Task: estimate the G0W0@r²SCAN result for AlSbO4 in Cmm2 (gap: G0W0, wavelength: 589, thickness: 500).
Answer: calculated band gap by G0W0 to which the spectrum is moved 2.30 eV and calculated band gap by G0W0 2.30 eV